Computed values

TaNbC (P31m) by HSE => atomic volume 13.8 A^3/atom
Ge3Si (P-4m2), at 4 GPa by PET-OMat-S (machine-learned potential) => atomic volume 21.6 A^3/atom
GaPbTlF6 (P3, No. 143) by MS2 => atomic volume 16.0 A^3/atom
K2SeS (P63mc, No. 186), (0001) in-plane biaxial strain of +4.5% by GGA-PBEsol => atomic volume 32.7 A^3/atom
HgCd3Se3Te (P3m1, No. 156) by GGA-PBEsol => atomic volume 29.7 A^3/atom
HfGe3Si2N8 (R3m, No. 160) by r²SCAN => atomic volume 10.0 A^3/atom
CdCuI3 (C2/m, No. 12) by r2SCAN+D3(BJ) => atomic volume 32.9 A^3/atom
Hf4TiTaSi4 (P4/m, No. 83) by PET-OMat-S (machine-learned potential) => atomic volume 17.3 A^3/atom